First-principles data

MnSc2TeO8 in Cmmm, orthorhombic, ferromagnetic (110) planes stacked antiferromagnetically | PBEsol | net magnetization: 0.00 Bohr magnetons per atom
CuCl2, sheet | LDA | net magnetization: 0.00 Bohr magnetons per atom
Fe3Si4 in C2/m, spins ferromagnetic | PBEsol | net magnetization: 0.13 Bohr magnetons per atom
Ga4Mn3TiCo8 in Pm-3m, cubic | PBEsol | net magnetization: 0.82 Bohr magnetons per atom
CrS in P6_3/mmc, hexagonal | r2SCAN+rVV10 (remark: not the ground state) | net magnetization: 1.98 Bohr magnetons per atom
Cd2FeHgTe4 in Pmm2, +1.5% uniaxial strain along [010] | r2SCAN | net magnetization: 0.00 Bohr magnetons per atom
CoIn4 in Ibam, orthorhombic, fixed Mg4Co cell | r2SCAN (remark: doubtful) | net magnetization: 0.23 Bohr magnetons per atom
CoBaSe2O8 in R-3, rhombohedral, parallel magnetic moments | B1WC | net magnetization: 0.25 Bohr magnetons per atom
NiAlNa2O4 in P2/m, monoclinic | MGGAC (remark: not the ground state) | net magnetization: 0.00 Bohr magnetons per atom
NiMnS2O8 in P-3m1, trigonal | PBEsol | net magnetization: 0.58 Bohr magnetons per atom
Ti2RuO6 in P312, trigonal | HLE17 | net magnetization: 0.22 Bohr magnetons per atom
ReHfS2Se2 in P-3m1, trigonal | HSE06 | net magnetization: 0.50 Bohr magnetons per atom
Li14Mn2O9 in P-3, +3% biaxial strain in the (0001) plane, other dimensions held | PBEsol | net magnetization: 0.40 Bohr magnetons per atom
Al4AgCo3 in P3m1, trigonal | PBEsol+SOC | net magnetization: 0.44 Bohr magnetons per atom
In3AgFe2 in P4/mmm, tetragonal | optPBE-vdW | net magnetization: 0.73 Bohr magnetons per atom
NiTaF6 in I4/mmm | HSEsol | net magnetization: 0.12 Bohr magnetons per atom
NiRb2Cl5 in I4mm, tetragonal | r2SCAN+SOC | net magnetization: 0.12 Bohr magnetons per atom
CuNiRh4 in P3m1, trigonal, uniaxially strained by -2.4% along [0001] | SCAN+rVV10 | net magnetization: 0.35 Bohr magnetons per atom
Re2U in Fd-3m, cubic | PBEsol | net magnetization: 0.22 Bohr magnetons per atom
MnMg7O8 in P4/mmm, tetragonal | LDA+U | net magnetization: 0.31 Bohr magnetons per atom
Mo2Ta2S3Te5 in P3m1 | vdW-DF2 | net magnetization: 0.08 Bohr magnetons per atom
GaNiPdMn in I-4m2, tetragonal, biaxially strained by -1% in the (001) plane | SCAN | net magnetization: 1.06 Bohr magnetons per atom
Al6MnSr in P4/mmm, tetragonal | LDA | net magnetization: 0.28 Bohr magnetons per atom
H4MnO2F2 in C2/m, monoclinic | LDA+U | net magnetization: 0.56 Bohr magnetons per atom